Compound & Space group & System & Functional & Remark & Result & expt. \\
\hline
cubic BaTiO3 & Pm-3m & +2.25% shear strain between [001] and [110] & PBEsol0 & - & theoretical direct band gap 3.738 eV & unstrained BaTiO3 (Pm-3m): band gap 3.41 eV (thermal gap from high-temperature equilibrium conductivity (above 600 C), conductivity minimum vs PO2) \\
PZT 50/50 (Pb2ZrTiO6) & Pmm2 & +0.5% biaxial strain parallel to (010) & MACE-MPA-0 (machine-learned potential) & doubtful: it relaxed to a cell whose proportions differ from the given one's by over 8% & cell volume per atom 14.8 Å³/atom & - \\
NbW3CrN5 & P3m1 & -1% biaxial strain in the (0001) plane & PBEsol & - & density of states within about 0.2 eV of the Fermi energy 0.562 states/eV per atom; spin polarization near the Fermi level 17.13 % & - \\
LiAgH2O2 & Pma2 & - & PW91 & - & theoretical direct band gap 1.509 eV & - \\